## ordered In₀.₅Ga₀.₅S₀.₅Se₀.₅, atomically thin sheet, bilayer, 180° twist, Se above a hollow site
DFT (LDA) results
ionization potential (IP): 5.84 eV

## CdF₂, atomically thin sheet, bilayer, 0° twist, F atop Cd
HSEsol results
ionization potential (IP): 10.26 eV

## WO₂, atomically thin sheet, 180°-twisted bilayer, O-on-O stacking
PBE0@PBE results
ionization potential (IP): 6.97 eV

## MoS₂, atomically thin sheet, parallel-stacked bilayer, S on top of S
optB86b-vdW results
ionization potential (IP): 5.86 eV

## ordered In₀.₅Ga₀.₅S, atomically thin sheet, two stacked monolayers, same orientation, sulfur over hollow sites
SCAN results
remark: doubtful
ionization potential (IP): 5.87 eV

## CoCl₂, atomically thin sheet, bilayer, 0° twist, Cl over deeper-lying Cl
rev-vdW-DF2 results
ionization potential (IP): 6.39 eV

## Bi₂Se₂Te, atomically thin sheet, bilayer, 0° twist, Se atop Te
PBE+D3(BJ) results
ionization potential (IP): 5.49 eV

## PtSSe, atomically thin sheet, bilayer, 0° twist, S atop Pt
RPBE results
remark: doubtful
ionization potential (IP): 4.80 eV